Relaxed structures from a DFT study of interstitial H in amorphous In-Ti oxide (In:Ti = 5:1)

They can include metastable forms and reference structures, such as a clean host or a free molecule. Learned potentials proposed many of the starting structures, and made any amorphous part.

A periodic cell (HIn50O95Ti10, charge +1), relaxed in r2SCAN:
156
Lattice="12.7301 0 0 0 12.7301 0 0 0 12.7301" pbc="T T T"
O 0.777 9.204 0.021
In 0.977 2.411 0.179
O 4.16 3.729 0.286
In 2.706 8.578 0.427
O 4.913 8.886 0.515
O 12.454 6.2 0.632
O 8.553 11.205 0.762
O 5.717 11.373 0.849
Ti 7.137 12.412 0.825
O 12.721 0.775 0.951
O 10.239 4.006 1.013
In 6.685 7.911 1.049
In 12.101 8.145 1.068
O 6.181 1.604 1.239
O 8.356 6.503 1.159
In 4.08 1.945 1.335
O 2.84 6.527 1.366
In 4.742 5.373 1.464
O 0.923 3.887 1.667
O 10.35 0.396 1.84
In 8.365 4.459 1.761
In 10.378 10.946 1.896
In 11.768 4.807 2.029
O 3.407 0.116 2.075
In 4.066 10.892 2.069
O 10.692 8.939 2.306
O 6.342 4.234 2.353
O 7.816 9.06 2.371
O 2.627 9.491 2.353
Ti 12.179 0.422 2.735
O 7.522 12.722 2.699
O 8.657 2.512 2.808
O 5.817 6.986 2.77
O 12.402 11.369 2.835
In 9.127 7.527 2.882
O 0.617 7.906 3.109
O 2.99 2.685 3.234
O 10.811 6.283 3.213
In 6.68 2.161 3.446
Ti 9.229 0.881 3.46
In 2.439 6.641 3.456
In 7.353 10.76 3.533
O 4.156 5.274 3.618
O 5.32 10.31 3.604
O 0.757 1.26 3.683
In 1.081 9.954 3.686
In 0.952 3.373 3.85
O 11.556 3.676 3.839
O 8.3 5.519 3.804
O 9.419 11.26 3.848
In 2.787 0.662 3.961
Ti 6.397 5.464 4.053
O 10.935 0.886 4.267
In 5.255 8.374 4.395
O 5.033 1.379 4.476
O 1.196 5.364 4.535
In 11.879 7.529 4.551
O 2.224 11.441 4.688
In 4.177 3.511 4.78
In 10.083 4.908 4.835
O 3.217 8.044 4.79
O 6.246 3.842 4.912
O 8.237 1.169 4.994
O 9.587 8.077 5.051
H 8.053 8.608 5.077
O 7.281 9.235 5.09
O 12.286 9.524 5.212
O 6.105 6.676 5.407
In 10.257 10.154 5.416
In 11.275 2.057 5.985
O 11.404 6.145 6.033
O 6.547 11.658 6.048
O 3.003 0.888 6.061
O 0.414 3.042 6.164
In 5.013 0.311 6.349
O 10.019 3.632 6.433
O 3.059 3.81 6.453
In 0.58 5.255 6.558
Ti 2.165 11.648 6.57
In 8.229 0.286 6.835
In 3.039 8.016 6.843
O 5.103 9.149 6.751
O 8.978 11.025 6.845
Ti 6.727 9.966 6.855
O 8.4 5.888 6.955
O 1.782 9.936 7.031
Ti 9.473 7.553 7.113
O 0.86 12.707 7.23
O 1.043 7.267 7.257
O 10.641 8.987 7.274
O 10.282 0.904 7.44
In 1.979 2.15 7.416
O 4.165 6.28 7.454
In 6.376 6.313 7.478
O 7.829 8.423 7.605
O 3.783 11.681 7.551
O 6.284 1.228 7.731
In 12.677 9.129 7.69
O 5.674 4.282 7.888
Ti 3.641 4.622 8.115
In 9.53 4.655 8.227
O 1.601 4.87 8.419
O 10.289 6.694 8.528
O 6.402 10.508 8.647
Ti 6.291 2.817 8.711
In 9.93 11.175 8.734
O 3.621 2.744 8.815
O 8.081 3.127 8.907
O 3.092 8.357 8.923
In 4.216 10.115 8.876
O 11.959 10.793 8.883
O 8.35 12.704 9.018
O 0.82 1.953 9.134
In 0.031 0.022 9.16
In 9.687 1.657 9.416
O 10.81 3.524 9.445
In 1.547 6.934 9.51
O 6.595 6.754 9.629
O 0 8.399 9.731
In 7.262 8.819 9.816
O 9.179 9.704 9.935
In 0.186 3.733 9.968
O 3.871 5.123 9.961
In 6.606 12.198 10
O 10.949 0.165 10.19
In 11.117 7.07 10.443
O 5.752 2.589 10.487
O 5.084 8.938 10.537
O 4.544 11.651 10.468
O 0.06 5.763 10.573
In 4.638 6.886 10.71
O 1.048 11.717 10.687
In 3.708 3.212 10.944
O 9.617 5.648 10.864
In 12.452 10.073 11.14
O 6.917 10.582 11.354
O 1.741 3.844 11.513
O 2.597 7.13 11.467
In 2.781 12.274 11.537
O 9.271 1.891 11.581
In 7.753 6.12 11.646
O 11.983 2.613 11.726
In 10.155 3.814 11.704
O 7.04 0.378 11.83
O 7.791 8.214 11.858
O 10.914 8.519 11.946
In 9.191 9.847 11.998
Ti 5.21 10.209 11.961
In 7.083 2.385 12.101
O 2.894 1.47 12.221
In 10.952 0.63 12.314
O 7.878 4.178 12.386
O 11.009 11.167 12.448
O 5.716 6.313 12.476
In 1.534 5.614 12.592
O 3.369 10.646 12.595

A periodic cell (HIn50O95Ti10, charge +1), relaxed in HSE06:
156
Lattice="12.7301 0 0 0 12.7301 0 0 0 12.7301" pbc="T T T"
O 0.779 9.19 0.012
In 0.962 2.418 0.171
O 4.175 3.703 0.295
In 2.704 8.579 0.44
O 4.911 8.884 0.537
O 12.488 6.209 0.629
O 8.537 11.162 0.76
O 5.699 11.378 0.844
Ti 7.133 12.382 0.828
O 12.672 0.806 0.934
O 10.236 4.028 1.015
In 12.096 8.141 1.042
In 6.673 7.901 1.066
O 6.173 1.585 1.235
O 8.343 6.489 1.174
In 4.08 1.922 1.341
O 2.848 6.523 1.361
In 4.748 5.349 1.469
O 0.908 3.875 1.658
O 10.329 0.384 1.838
In 8.365 4.44 1.766
In 10.372 10.952 1.885
In 11.774 4.825 2.006
O 3.429 0.107 2.113
In 4.076 10.888 2.092
O 10.668 8.939 2.228
O 2.609 9.523 2.344
O 6.356 4.229 2.358
O 7.805 9.019 2.395
Ti 12.153 0.438 2.715
O 7.524 12.688 2.681
O 8.636 2.48 2.801
O 5.828 6.97 2.783
O 12.39 11.399 2.801
In 9.134 7.519 2.882
O 0.632 7.906 3.131
O 2.994 2.671 3.241
O 10.83 6.315 3.198
Ti 9.213 0.866 3.451
In 6.673 2.157 3.463
In 2.453 6.638 3.453
In 7.373 10.731 3.511
O 0.746 1.263 3.64
O 4.171 5.261 3.599
O 5.345 10.28 3.596
In 1.053 9.979 3.658
In 0.951 3.367 3.819
O 11.573 3.713 3.808
O 8.315 5.508 3.802
O 9.424 11.239 3.838
In 2.763 0.664 3.97
Ti 6.409 5.457 4.046
O 10.921 0.926 4.242
In 5.285 8.355 4.406
O 5.037 1.387 4.495
O 1.282 5.316 4.537
In 11.88 7.554 4.557
O 2.192 11.449 4.684
In 4.17 3.519 4.776
In 10.123 4.937 4.802
O 3.261 8.005 4.793
O 6.236 3.849 4.9
O 8.224 1.129 4.973
O 9.581 8.076 5.069
H 8.064 8.636 5.094
O 7.297 9.263 5.113
O 12.251 9.549 5.141
O 6.119 6.652 5.409
In 10.256 10.158 5.425
In 11.257 2.087 5.969
O 11.474 6.121 5.99
O 2.995 0.871 6.066
O 0.409 3.034 6.148
O 6.542 11.663 6.13
In 5.007 0.322 6.362
O 10.012 3.67 6.389
O 3.096 3.774 6.475
In 0.624 5.254 6.532
Ti 2.159 11.63 6.564
O 5.122 9.131 6.735
In 8.23 0.297 6.836
In 3.036 8.011 6.833
Ti 6.699 9.961 6.871
O 9.066 11.083 6.859
O 8.376 5.934 6.995
O 1.734 9.932 6.981
Ti 9.436 7.593 7.139
O 1.055 7.266 7.261
O 10.677 8.955 7.258
O 0.882 12.679 7.263
O 10.244 0.982 7.426
In 1.964 2.143 7.408
O 4.14 6.264 7.471
In 6.339 6.276 7.486
O 3.772 11.647 7.529
O 7.861 8.491 7.621
O 6.282 1.282 7.694
In 12.683 9.123 7.725
O 5.66 4.267 7.921
Ti 3.62 4.605 8.138
In 9.537 4.663 8.183
O 1.619 4.88 8.4
O 10.258 6.7 8.537
Ti 6.319 2.82 8.716
O 6.37 10.481 8.673
In 9.928 11.21 8.77
O 3.559 2.756 8.85
O 8.09 3.151 8.894
O 3.059 8.414 8.885
In 4.207 10.129 8.903
O 11.948 10.784 8.922
O 8.327 12.728 9.019
O 0.767 1.966 9.093
In 0.043 0.014 9.172
In 9.688 1.686 9.402
O 10.796 3.56 9.438
In 1.572 6.947 9.498
O 6.574 6.786 9.611
O 0.021 8.392 9.739
In 7.241 8.819 9.842
In 0.182 3.732 9.968
O 3.885 5.118 9.976
O 9.123 9.767 9.954
In 6.63 12.158 10.037
O 10.944 0.185 10.157
In 11.142 7.051 10.424
O 5.76 2.566 10.48
O 0.089 5.763 10.546
O 4.54 11.655 10.477
O 5.039 8.923 10.569
In 4.668 6.859 10.74
O 1.05 11.728 10.704
O 9.656 5.67 10.948
In 3.714 3.212 10.957
In 12.458 10.072 11.14
O 6.873 10.556 11.377
O 1.746 3.845 11.52
O 2.615 7.132 11.461
In 2.786 12.27 11.548
O 9.287 1.894 11.567
O 11.984 2.631 11.706
In 10.154 3.809 11.71
In 7.799 6.122 11.713
O 7.084 0.362 11.848
O 7.792 8.208 11.873
O 10.93 8.521 11.906
In 9.208 9.822 12.005
Ti 5.181 10.189 11.974
In 7.073 2.368 12.106
O 2.874 1.457 12.242
In 10.943 0.626 12.288
O 7.874 4.155 12.391
O 11.001 11.175 12.429
O 5.736 6.3 12.496
In 1.55 5.627 12.567
O 3.365 10.639 12.595

A periodic cell (HIn50O95Ti10, charge -1), relaxed in r2SCAN:
156
Lattice="12.7301 0 0 0 12.7301 0 0 0 12.7301" pbc="T T T"
O 0.749 9.016 0.113
In 1.11 2.378 0.245
O 4.169 3.488 0.491
In 2.725 8.595 0.514
O 4.893 8.865 0.46
O 12.364 6.06 0.702
O 5.66 11.454 0.676
O 8.546 11.045 0.804
Ti 7.172 12.39 0.759
O 12.7 0.756 0.921
O 6.484 1.484 0.916
O 10.086 3.895 1.023
In 6.64 7.859 1.052
O 8.258 6.4 1.215
In 12.02 7.995 1.158
O 2.788 6.509 1.373
In 4.638 5.299 1.467
In 8.163 4.346 1.709
O 10.279 0.392 1.756
O 0.788 3.755 1.782
In 10.36 10.869 1.9
In 4.795 2.116 1.979
In 4.038 11.091 2.006
O 3.543 0.361 2.058
In 11.639 4.625 2.056
O 10.618 8.85 2.335
O 7.794 8.945 2.367
O 2.621 9.644 2.371
O 6.188 4.132 2.489
Ti 12.136 0.389 2.703
O 7.6 12.612 2.657
O 5.691 7.011 2.798
O 12.339 11.316 2.773
O 8.628 2.567 2.921
In 9.048 7.434 2.986
O 0.607 7.888 3.083
O 10.772 6.176 3.228
Ti 9.158 0.84 3.288
O 2.871 2.769 3.436
O 5.349 10.28 3.382
In 2.427 6.622 3.487
In 7.39 10.662 3.503
O 0.681 1.223 3.66
O 4.108 5.261 3.698
In 1.001 9.929 3.679
In 2.717 0.687 3.946
In 0.892 3.376 3.921
O 8.132 5.449 3.85
O 9.444 11.134 3.858
O 11.455 3.585 3.963
O 5.316 1.796 4.092
Ti 6.178 5.629 4.089
O 10.874 0.805 4.159
In 7.134 2.696 4.385
O 1.036 5.468 4.52
In 5.206 8.525 4.457
In 11.97 7.315 4.599
H 4.261 12.193 4.565
O 1.958 11.527 4.669
O 3.178 8.045 4.824
In 9.991 4.952 4.882
O 8.378 1.17 5.038
In 4.061 3.484 4.993
O 9.691 7.859 5.087
O 7.223 9.241 5.095
O 12.256 9.37 5.226
O 6.068 4.166 5.32
In 10.193 9.962 5.404
O 5.956 6.785 5.473
In 11.178 2.105 5.806
O 3.267 1.497 5.922
In 5.039 0.277 6.002
O 6.652 11.693 6.017
O 11.455 5.963 6.119
O 0.379 3.038 6.167
O 9.756 3.533 6.344
Ti 2.213 11.575 6.514
O 2.873 4.197 6.573
In 0.719 5.204 6.632
Ti 6.843 9.95 6.712
In 8.265 0.214 6.819
O 5.059 9.215 6.762
O 8.931 10.898 6.843
O 8.342 5.819 6.915
In 3.085 7.988 6.896
O 1.766 9.923 6.926
Ti 9.371 7.505 7.083
O 1.143 0.112 7.225
O 6.309 1.407 7.32
O 1.05 7.264 7.28
O 10.58 8.862 7.317
O 10.33 0.928 7.364
In 1.968 2.164 7.425
O 3.827 11.761 7.398
In 6.35 6.272 7.516
O 7.764 8.338 7.643
In 12.642 9.148 7.568
O 4.207 6.392 7.817
O 5.631 4.264 8.011
In 9.523 4.601 8.174
O 11.911 11.008 8.227
Ti 3.608 4.618 8.333
Ti 6.314 2.729 8.608
O 1.603 4.973 8.646
O 10.151 6.625 8.557
O 6.461 10.491 8.624
In 4.31 10.142 8.731
In 9.933 11.116 8.709
O 3.533 2.781 8.843
O 8.091 3.081 8.908
O 2.914 8.594 8.907
O 8.354 12.726 8.947
In 0.036 0 9.03
O 0.724 1.981 9.1
In 9.794 1.645 9.324
O 10.859 3.56 9.414
In 1.482 7.106 9.534
O 6.642 6.666 9.706
O 12.595 8.552 9.695
In 7.249 8.771 9.802
In 0.26 3.772 10.037
O 9.21 9.664 9.952
In 6.661 12.098 10.001
O 10.975 0.071 10.138
O 3.999 4.967 10.184
O 5.755 2.221 10.35
In 11.035 7.119 10.401
O 4.552 11.599 10.403
O 5.063 8.872 10.46
O 0.034 5.877 10.639
O 0.972 11.57 10.561
In 4.649 6.837 10.74
O 9.652 5.665 11.002
In 3.77 3.058 11.103
In 12.471 10.01 11.323
O 6.889 10.45 11.34
O 2.598 7.185 11.443
In 2.737 12.208 11.38
O 9.415 1.934 11.459
O 1.793 3.907 11.613
In 7.721 6.051 11.649
O 7.494 0.17 11.71
In 10.259 3.839 11.704
In 7.268 2.221 11.826
O 12.067 2.66 11.764
O 2.69 1.405 11.902
O 7.785 8.133 11.863
Ti 5.16 10.164 11.896
O 10.901 8.484 12.002
In 9.159 9.777 12.018
In 11.02 0.615 12.251
O 7.724 4.102 12.335
In 1.431 5.721 12.514
O 11.029 11.153 12.462
O 5.657 6.264 12.55
O 3.3 10.638 12.553

A periodic cell (HIn50O95Ti10, charge -1), relaxed in HSE06:
156
Lattice="12.7301 0 0 0 12.7301 0 0 0 12.7301" pbc="T T T"
O 0.767 9.031 0.095
In 1.071 2.38 0.228
O 4.178 3.505 0.485
In 2.729 8.591 0.524
O 4.901 8.854 0.484
O 12.424 6.101 0.709
O 5.653 11.439 0.712
Ti 7.16 12.362 0.735
O 8.558 11.05 0.754
O 12.661 0.78 0.93
O 6.441 1.453 0.894
O 10.128 3.944 1.006
In 6.649 7.846 1.065
In 12.048 8.025 1.142
O 8.291 6.422 1.21
O 2.809 6.513 1.371
In 4.669 5.287 1.495
In 8.224 4.378 1.691
O 10.269 0.373 1.769
In 4.672 2.009 1.837
O 0.765 3.742 1.763
In 10.352 10.885 1.884
In 11.665 4.677 2.041
In 4.04 11.056 2.039
O 3.455 0.294 2.081
O 10.619 8.867 2.273
O 7.809 8.942 2.358
O 2.598 9.648 2.37
O 6.29 4.224 2.477
O 7.599 12.588 2.615
Ti 12.118 0.402 2.708
O 5.749 7.015 2.834
O 12.328 11.341 2.774
O 8.63 2.525 2.852
In 9.074 7.45 2.979
O 0.622 7.915 3.102
O 10.803 6.217 3.219
Ti 9.146 0.828 3.285
O 5.348 10.263 3.41
O 2.772 2.773 3.479
In 2.441 6.622 3.482
In 7.388 10.646 3.469
O 0.655 1.191 3.678
O 4.13 5.26 3.651
In 0.986 9.968 3.671
O 9.433 11.126 3.836
O 5.175 1.858 3.88
In 0.843 3.37 3.914
O 11.444 3.614 3.932
O 8.193 5.496 3.87
In 2.729 0.711 3.989
Ti 6.258 5.608 4.091
O 10.838 0.844 4.162
In 7.018 2.616 4.164
O 1.069 5.457 4.506
In 5.248 8.488 4.465
In 11.978 7.357 4.594
H 4.364 12.255 4.648
O 2.004 11.529 4.686
O 3.231 8.002 4.831
In 4.046 3.51 4.934
In 10.032 4.977 4.874
O 8.264 1.155 4.989
O 9.687 7.873 5.098
O 7.221 9.29 5.107
O 6.089 4.102 5.235
O 12.229 9.405 5.197
In 10.177 9.968 5.39
O 5.996 6.745 5.482
In 11.174 2.124 5.814
O 3.282 1.491 5.954
O 11.498 5.991 6.083
In 4.976 0.208 6.207
O 0.366 3.047 6.162
O 6.623 11.685 6.191
O 9.826 3.595 6.357
Ti 2.158 11.55 6.53
O 2.894 4.184 6.557
In 0.736 5.218 6.604
Ti 6.821 9.928 6.74
In 8.262 0.236 6.804
O 5.07 9.201 6.781
O 8.98 10.942 6.816
In 3.085 7.98 6.888
O 1.704 9.908 6.894
O 8.336 5.848 6.978
Ti 9.371 7.521 7.098
O 1.107 0.099 7.222
O 10.281 0.969 7.342
O 1.06 7.264 7.279
O 10.582 8.872 7.317
O 6.261 1.379 7.429
In 1.951 2.175 7.408
In 6.334 6.252 7.53
O 3.739 11.706 7.476
In 12.626 9.127 7.599
O 7.796 8.369 7.652
O 4.194 6.38 7.8
O 5.616 4.254 7.994
In 9.532 4.61 8.181
Ti 3.597 4.613 8.312
O 11.927 10.971 8.351
O 10.181 6.634 8.549
Ti 6.316 2.752 8.635
O 1.601 4.969 8.614
O 6.441 10.431 8.669
In 9.93 11.11 8.688
O 3.498 2.799 8.847
In 4.304 10.107 8.782
O 8.091 3.085 8.897
O 2.898 8.598 8.879
O 8.365 12.706 8.938
O 0.723 1.984 9.082
In 0.06 12.728 9.063
In 9.78 1.643 9.322
O 10.843 3.555 9.421
In 1.506 7.087 9.524
O 6.637 6.672 9.716
O 12.626 8.523 9.704
In 7.244 8.754 9.829
In 0.254 3.764 10.024
O 9.158 9.722 9.96
In 6.701 12.035 10.002
O 10.994 0.119 10.131
O 3.981 4.983 10.164
O 5.748 2.333 10.377
In 11.07 7.086 10.398
O 4.561 11.585 10.424
O 5.038 8.848 10.503
O 0.058 5.856 10.624
O 1.001 11.593 10.594
In 4.666 6.81 10.78
O 9.672 5.658 11.004
In 3.748 3.079 11.087
In 12.494 10.011 11.3
O 2.606 7.175 11.44
O 6.86 10.433 11.381
In 2.766 12.213 11.411
O 9.401 1.915 11.47
O 1.785 3.901 11.611
O 7.437 0.182 11.694
O 12.06 2.66 11.738
In 10.244 3.815 11.693
In 7.753 6.053 11.662
In 7.251 2.228 11.845
O 2.711 1.41 11.944
O 7.801 8.126 11.865
Ti 5.151 10.147 11.917
O 10.925 8.48 11.964
In 9.194 9.751 12.015
In 11.015 0.603 12.24
O 7.769 4.098 12.327
O 11.05 11.149 12.44
In 1.46 5.72 12.503
O 5.681 6.247 12.572
O 3.314 10.63 12.564

A periodic cell (In50O95Ti10), relaxed in r2SCAN:
155
Lattice="12.7301 0 0 0 12.7301 0 0 0 12.7301" pbc="T T T"
O 0.739 9.028 0.091
In 1.094 2.412 0.227
O 4.138 3.519 0.473
In 2.715 8.6 0.464
O 4.88 8.895 0.462
O 12.35 6.077 0.665
O 5.671 11.445 0.685
O 8.548 11.058 0.795
Ti 7.173 12.394 0.751
O 12.701 0.781 0.921
O 6.459 1.49 0.921
O 10.076 3.925 1.007
In 6.631 7.881 1.015
In 12.011 8.012 1.139
O 8.24 6.423 1.2
O 2.771 6.521 1.342
In 4.625 5.319 1.449
In 8.153 4.365 1.708
O 10.282 0.405 1.755
O 0.788 3.782 1.777
In 4.765 2.131 1.935
In 10.368 10.892 1.888
In 11.628 4.656 2.039
In 4.037 11.047 1.975
O 3.616 0.339 2.104
O 10.6 8.872 2.309
O 2.623 9.606 2.339
O 7.724 8.979 2.379
O 6.151 4.054 2.499
O 7.592 12.643 2.646
Ti 12.112 0.409 2.689
O 5.692 7.018 2.762
O 12.369 11.348 2.793
O 8.62 2.579 2.906
In 9.024 7.477 2.959
O 0.585 7.908 3.085
O 10.749 6.21 3.205
Ti 9.157 0.854 3.292
O 2.897 2.781 3.417
In 2.403 6.666 3.452
O 5.285 10.431 3.507
In 7.364 10.714 3.508
O 0.638 1.279 3.661
O 4.101 5.309 3.666
In 1.054 9.949 3.689
O 8.118 5.479 3.812
O 9.434 11.175 3.839
In 2.629 0.723 3.857
In 0.88 3.419 3.914
O 11.446 3.624 3.947
Ti 6.191 5.671 4.066
O 10.863 0.828 4.162
O 5.251 1.674 4.274
In 7.079 2.663 4.318
In 5.201 8.57 4.434
O 1.104 5.46 4.546
In 11.903 7.401 4.573
O 2.218 11.506 4.594
O 3.173 8.089 4.778
In 4.094 3.564 4.913
In 9.975 4.972 4.859
O 8.36 1.193 5.031
O 9.683 7.921 5.051
O 7.21 9.281 5.083
O 12.265 9.445 5.206
O 6.087 4.175 5.277
O 5.973 6.817 5.437
In 10.187 10.024 5.395
In 11.171 2.132 5.804
O 3.142 1.074 5.888
O 6.588 11.745 5.97
In 5.077 0.376 6.133
O 0.373 3.054 6.149
O 11.43 6.02 6.077
O 9.774 3.578 6.348
O 2.932 3.964 6.548
Ti 2.273 11.672 6.486
In 0.648 5.239 6.614
Ti 6.828 9.971 6.703
In 8.265 0.246 6.819
In 3.058 8.024 6.846
O 5.065 9.218 6.754
O 8.884 10.926 6.824
O 8.338 5.856 6.897
O 1.796 9.997 6.876
Ti 9.372 7.542 7.062
O 1.096 0.103 7.205
O 1.026 7.308 7.253
O 10.583 8.906 7.277
O 10.313 0.956 7.356
O 6.358 1.421 7.427
In 1.969 2.142 7.386
O 3.875 11.766 7.417
In 6.334 6.289 7.484
In 12.66 9.213 7.536
O 7.763 8.376 7.619
O 4.151 6.338 7.657
O 5.639 4.29 8.003
In 9.521 4.641 8.175
O 11.885 11.038 8.215
Ti 3.604 4.612 8.297
O 10.159 6.666 8.528
O 1.603 4.973 8.551
O 6.456 10.514 8.611
Ti 6.333 2.789 8.665
In 4.31 10.139 8.731
In 9.912 11.124 8.694
O 3.534 2.758 8.841
O 8.105 3.137 8.949
O 2.943 8.568 8.87
In 0.024 0.015 9.025
O 8.368 0.003 8.951
O 0.738 1.983 9.079
In 9.795 1.667 9.323
O 10.868 3.579 9.394
In 1.471 7.127 9.49
O 6.606 6.695 9.666
O 12.596 8.584 9.669
In 7.243 8.787 9.782
O 9.204 9.669 9.937
In 0.256 3.776 9.996
In 6.664 12.117 9.989
O 10.974 0.096 10.14
O 3.972 4.989 10.128
O 5.752 2.294 10.389
In 11.035 7.143 10.377
O 4.553 11.617 10.4
O 5.053 8.891 10.461
O 0.976 11.581 10.538
O 0.039 5.889 10.583
In 4.635 6.849 10.726
O 9.638 5.674 10.952
In 3.751 3.071 11.077
In 12.467 10.029 11.303
O 6.889 10.469 11.328
O 2.588 7.199 11.408
In 2.731 12.234 11.362
O 9.411 1.958 11.461
O 1.782 3.924 11.575
In 7.718 6.063 11.631
O 7.474 0.194 11.708
O 12.062 2.678 11.746
In 10.262 3.863 11.69
In 7.273 2.244 11.849
O 7.778 8.144 11.839
O 2.699 1.42 11.938
Ti 5.159 10.191 11.88
O 10.893 8.498 11.982
In 9.158 9.793 12.003
In 11.021 0.636 12.24
O 7.7 4.131 12.349
In 1.418 5.739 12.478
O 5.643 6.278 12.528
O 3.294 10.665 12.543
O 11.033 11.171 12.458

A periodic cell (HIn50O95Ti10, charge +1), relaxed in r2SCAN:
156
Lattice="12.7301 0 0 0 12.7301 0 0 0 12.7301" pbc="T T T"
O 0.761 9.207 0.031
In 0.981 2.409 0.161
O 4.138 3.747 0.295
In 2.695 8.599 0.425
O 4.904 8.92 0.52
O 12.447 6.215 0.63
O 8.556 11.247 0.742
O 5.706 11.408 0.835
Ti 7.133 12.428 0.818
O 12.715 0.785 0.95
O 10.272 3.981 0.996
In 6.687 7.953 1.052
In 12.07 8.153 1.068
O 8.352 6.536 1.194
O 6.175 1.648 1.289
In 4.069 1.96 1.341
In 4.697 5.439 1.388
O 2.822 6.538 1.377
O 0.942 3.894 1.643
O 10.348 0.404 1.849
In 8.427 4.481 1.752
In 10.356 10.944 1.906
In 11.784 4.816 2.019
In 4.032 10.914 2.024
O 3.386 0.139 2.079
O 6.362 4.389 2.244
O 10.692 8.944 2.343
O 7.827 9.117 2.355
O 2.618 9.487 2.366
Ti 12.192 0.418 2.733
O 7.528 12.726 2.708
O 8.633 2.538 2.827
O 5.793 7.071 2.802
O 12.397 11.366 2.835
In 9.09 7.569 2.954
O 0.613 7.892 3.138
O 3.005 2.681 3.24
O 10.781 6.268 3.197
Ti 9.261 0.896 3.453
In 6.698 2.022 3.519
In 2.448 6.655 3.464
O 4.214 5.292 3.639
O 5.277 10.42 3.583
In 7.34 10.768 3.597
O 0.778 1.243 3.677
In 1.063 9.947 3.699
In 0.96 3.354 3.828
O 11.576 3.668 3.805
O 8.266 5.535 3.826
Ti 6.36 5.39 3.853
O 9.422 11.269 3.857
In 2.805 0.643 3.985
O 10.95 0.903 4.264
In 5.224 8.493 4.37
O 5.013 1.361 4.541
O 1.271 5.319 4.528
In 11.863 7.51 4.562
O 2.207 11.424 4.714
In 4.167 3.505 4.789
O 6.237 3.822 4.815
In 10.101 4.889 4.809
O 3.24 8.03 4.807
O 8.253 1.159 5.001
O 9.692 8.005 5.079
O 7.19 9.242 5.099
O 12.283 9.518 5.251
O 6.258 6.759 5.43
H 7.116 7.22 5.378
In 10.213 10.096 5.397
In 11.28 2.039 6.009
O 11.467 6.064 6.009
O 2.985 0.866 6.084
O 6.549 11.709 6.059
O 0.412 3.021 6.159
In 4.991 0.294 6.426
O 9.989 3.606 6.4
O 3.047 3.783 6.456
In 0.627 5.234 6.542
Ti 2.148 11.628 6.595
Ti 6.784 9.937 6.747
In 8.223 0.261 6.844
O 5.075 9.151 6.811
O 8.931 10.983 6.821
In 3.075 7.989 6.865
O 8.377 5.884 6.971
Ti 9.456 7.567 7.107
O 1.816 9.909 7.09
O 0.83 12.684 7.23
O 1.067 7.256 7.257
O 10.618 9.006 7.315
O 10.285 0.877 7.438
In 1.963 2.131 7.419
O 4.212 6.22 7.376
In 6.376 6.251 7.57
O 7.834 8.401 7.624
O 3.752 11.691 7.597
In 12.675 9.125 7.669
O 6.265 1.172 7.844
O 5.68 4.227 7.87
Ti 3.635 4.592 8.119
In 9.549 4.642 8.197
O 1.616 4.856 8.418
O 10.307 6.673 8.495
O 6.431 10.51 8.637
In 9.922 11.106 8.693
O 3.616 2.737 8.825
Ti 6.306 2.801 8.751
In 4.285 10.072 8.82
O 8.096 3.11 8.907
O 11.953 10.787 8.89
O 3.175 8.252 8.964
O 8.392 12.668 9.021
O 0.814 1.945 9.134
In 0.018 0.014 9.165
In 9.694 1.632 9.422
O 10.809 3.513 9.431
In 1.535 6.931 9.506
O 6.592 6.754 9.66
O 0 8.402 9.721
In 7.261 8.842 9.804
O 3.884 5.136 9.941
O 9.2 9.667 9.942
In 0.183 3.73 9.961
In 6.611 12.197 9.969
O 10.965 0.175 10.22
In 11.103 7.083 10.419
O 5.758 2.661 10.524
O 5.106 8.96 10.546
O 4.552 11.641 10.466
O 0.047 5.762 10.561
In 4.602 6.929 10.678
O 1.038 11.722 10.695
In 3.707 3.229 10.949
O 9.611 5.663 10.866
In 12.445 10.076 11.142
O 6.933 10.606 11.366
O 1.742 3.854 11.498
O 2.58 7.13 11.486
In 2.792 12.283 11.496
O 9.265 1.894 11.591
O 11.987 2.625 11.716
In 10.156 3.821 11.682
In 7.746 6.141 11.654
O 6.987 0.407 11.824
O 7.785 8.23 11.863
O 10.909 8.52 11.944
Ti 5.217 10.242 11.948
In 9.187 9.86 11.998
In 7.091 2.405 12.129
O 2.901 1.477 12.212
In 10.953 0.631 12.321
O 7.893 4.2 12.394
O 5.697 6.359 12.457
O 11.008 11.162 12.467
In 1.514 5.616 12.587
O 3.353 10.665 12.593
